{"compound": "MgGaVO₄", "space_group": "P4₁", "method": "HSE", "size of the largest magnetic moment inside any vanadium atomic sphere [Bohr magnetons]": 1.54}
{"compound": "AlS", "space_group": "C2/m", "method": "r2SCAN+rVV10", "density-of-states mass m_d* for holes [m₀]": 3.3, "300 K effective density of valence-band states N_V [cm⁻³]": 1.5e+20, "energy separation between the two highest valence bands [eV]": 1.26}
{"compound": "NiSbSe", "space_group": "P2₁3", "method": "r²SCAN", "shear modulus of elasticity [GPa]": 53.0, "Young modulus [GPa]": 134, "Poisson coefficient": 0.27, "density [g/cm³]": 7.59, "B [GPa]": 95.3, "Ranganathan–Ostoja-Starzewski anisotropy index": 0.09}
{"compound": "LiPbPuCl₆", "space_group": "P3̄1c", "method": "r2SCAN+rVV10", "total magnetic moment per atom [μ_B/atom]": 0.56}
{"compound": "Ni2In-type CaH₂", "method": "r2SCAN shifted to the HSE06 gap", "ordinary index n_o at 589 nm (E ⊥ c)": 2.26, "n_c(589 nm)": 2.11}
{"compound": "C₃₄H₁₈O₂", "space_group": "C2", "method": "r2SCAN+rVV10", "average Bader volume per C atom [Å3]": 10.6, "average Bader volume per H atom [Å3]": 6.5, "average Bader volume per O atom [Å3]": 19.5}
{"compound": "CsZn₂TlSb₂", "space_group": "P3̄m1", "method": "r2SCAN + SOC", "energy separation of the spin-split valence bands [meV]": 0.00, "valence-band linear Rashba/Dresselhaus spin-splitting coefficient [eV Å]": 0.00, "spin splitting of the conduction band [meV]": 0.00, "conduction-band spin-splitting coefficient α [eV Å]": 0.00}
{"compound": "AlOF", "space_group": "P4₁2₁2", "method": "r²SCAN", "cell volume per atom [Å³ per atom]": 10.1}
{"compound": "Sc₃MoC₃", "space_group": "Cmcm", "method": "r²SCAN", "color coordinate L*": 70, "a*": 3, "b* (CIELAB color)": 4, "chroma (C*_ab)": 5}
{"compound": "Ni₃MnSe₄", "space_group": "P4̄3m", "method": "r²SCAN", "total magnetic moment per atom [μ_B/atom]": 0.00}
{"compound": "Ta₅Nb₄Au", "space_group": "P4/mmm", "method": "r²SCAN", "remark": "metallic, and in good metals electrons carry most of the heat", "B/G ratio": 3.72, "longitudinal sound velocity [km s⁻¹]": 4.39, "transverse elastic wave velocity v_t [km s⁻¹]": 1.95, "mean sound speed [km s⁻¹]": 2.20, "Θ_D [K]": 250, "minimum lattice thermal conductivity [W/(m·K)]": 0.67}
{"compound": "Y5CuSe4", "space_group": "C2/m", "method": "r²SCAN", "ħω_p (intraband, unscreened) [eV]": 2.15, "lowest bare plasma energy over all polarisations [eV]": 1.87, "energy of the lowest plasmon mode [eV]": 12.17, "LSPR quality factor −ε′/ε″ (λ = 633 nm)": 0.34, "solar absorptance α_s (opaque) [%]": 52, "luminous transmittance T_lum for a 10 nm thin film [%]": 58}
{"compound": "ordered SrHf₀.₂₅Ti₀.₇₅O₃", "space_group": "Cmmm", "method": "r²SCAN", "electron occupation of the 5d subshell per hafnium atom": 1.8, "occupied Hf 5d band center relative to the valence band maximum [eV]": -3.45, "electron occupation of the 3d subshell per titanium atom": 2.0, "occupied Ti 3d band center relative to the valence band maximum [eV]": -3.27, "electron occupation of the 2p subshell per oxygen atom": 5.1, "occupied O 2p band center relative to the valence band maximum [eV]": -2.21}
{"compound": "Zr2NbC2", "space_group": "C2/m", "method": "r²SCAN", "absorptive part of the interband relative permittivity at 3 eV": 13, "absorptive part of the interband relative permittivity at 5 eV": 10}
{"compound": "Ruddlesden-Popper Rb₃Cd₂Cl₇", "method": "r2SCAN+rVV10", "B/G ratio": 2.56, "longitudinal sound velocity [km s⁻¹]": 3.56, "transverse elastic wave velocity v_t [km s⁻¹]": 1.80, "mean sound speed [km s⁻¹]": 2.02, "Θ_D [K]": 195, "minimum lattice thermal conductivity [W/(m·K)]": 0.42}
{"compound": "CsTaV₂O₈", "space_group": "P2₁/m", "method": "r²SCAN", "average electron effective mass [m₀]": 4.20}
{"compound": "LaNi₂Ge₂", "space_group": "P4/nmm", "method": "r²SCAN", "cell volume per atom [Å³ per atom]": 17.1}
{"compound": "Ca2Ac3NpN6", "space_group": "P-1", "method": "HSE", "theoretical band gap E_g [eV]": 1.12}
{"compound": "ordered Ta₀.₅Nb₀.₅S₂", "space_group": "P6̄m2", "method": "r2SCAN+rVV10", "N(E_F) including spin-orbit coupling [per eV per atom]": 0.45, "cohesion energy calculated with SO coupling [eV atom⁻¹]": 5.68}
{"compound": "YZnSn", "space_group": "P6₃/mmc", "method": "r²SCAN", "bulk elastic modulus [GPa]": 71}
{"compound": "Ta₃PdCu", "space_group": "I4mm", "method": "r²SCAN", "resistivity–mean free path product along the worst axis [×10⁻¹⁶ Ω m²]": 38.6}
{"compound": "Ag₃AuSn₆", "space_group": "P2₁/c", "method": "r²SCAN", "cell volume per atom [Å³ per atom]": 23.7}
{"compound": "Mn₃Al₂Ge", "space_group": "Cmmm", "method": "r²SCAN", "elastic stiffness C44 [GPa]": 96.1, "elastic stiffness C55 [GPa]": 98.1, "elastic stiffness C66 [GPa]": 77.8}
{"compound": "Sr₃Ni₂Sb₄", "space_group": "C2/m", "method": "r2SCAN+rVV10", "plasma energy [eV]": 1.34, "v_F,rms [×10⁵ m/s]": 2.67, "bulk resistivity × electron mean free path [×10⁻¹⁶ Ω m²]": 83.1, "lowest Drude plasma frequency [eV]": 0.84, "plasma frequency along the direction where it is highest [eV]": 1.58, "resistivity–mean free path product along the best axis [×10⁻¹⁶ Ω m²]": 62.7}
{"compound": "Na₃Np₄O₁₂", "space_group": "C2/c", "method": "r²SCAN", "E_above_hull [meV per atom]": 55, "cohesive energy (E_coh) [eV atom⁻¹]": 5.84, "density [g/cm³]": 7.11, "formation enthalpy with spin-orbit coupling [eV atom⁻¹]": -2.994}
{"compound": "RuSb₄", "space_group": "C2/c", "method": "r2SCAN+rVV10", "heat of formation [eV atom⁻¹]": -0.08}
{"compound": "CuNbTe₂", "space_group": "P2₁/m", "method": "r²SCAN", "Cu 3d projected DOS at the Fermi level (states/eV per Cu atom)": 0.11, "Nb 4d projected DOS at the Fermi level (states/eV per Nb atom)": 0.71, "Te 5s projected DOS at the Fermi level (states/eV per Te atom)": 0.009, "Te 5p projected DOS at the Fermi level (states/eV per Te atom)": 0.23}
{"compound": "Sr₂Au₃Sn₄Ge", "space_group": "P4̄m2", "method": "r²SCAN", "400–700 nm absorption cross section per volume of a sphere in water in the small-particle limit [μm²/μm³]": 16, "700–1350 nm absorption cross section per volume of a sphere in water in the small-particle limit [μm²/μm³]": 5.8}
{"compound": "MnInCrO₄", "space_group": "Imma", "method": "r2SCAN+U", "V_zz(Mn) [×10²¹ V/m²]": 0.62, "manganese electric field gradient (EFG) asymmetry parameter": 0.31, "absolute value of eQV_zz/h at the manganese nucleus [MHz]": 4.91, "highest nuclear quadrupole resonance frequency of manganese [MHz]": 1.45, "V_zz(In) [×10²¹ V/m²]": -6.41, "indium electric field gradient (EFG) asymmetry parameter": 0.73}
{"compound": "NaRuF₆", "space_group": "R3̄", "system": "99Ru Mössbauer resonance", "method": "r²SCAN", "ruthenium isomer shift referenced to metallic ruthenium [mm/s]": 0.08, "signed quadrupole coupling constant (QCC) of Ru [mm/s]": -0.03, "V_zz(Ru) [×10²¹ V/m²]": -0.45, "ruthenium electric field gradient (EFG) asymmetry parameter": 0.03}
{"compound": "Y₅AuGa₄", "space_group": "P4/mmm", "method": "r²SCAN", "N(E_F) including spin-orbit coupling [per eV per atom]": 0.44}
{"compound": "C₂H₁₀CeCl₃O₃", "space_group": "P1̄", "method": "r2SCAN+rVV10", "elastic stiffness C11 [GPa]": 36.9, "elastic stiffness C12 [GPa]": 15.5, "elastic stiffness C13 [GPa]": 12.7, "elastic stiffness C22 [GPa]": 56.0, "elastic stiffness C23 [GPa]": 13.9, "elastic stiffness C33 [GPa]": 29.9}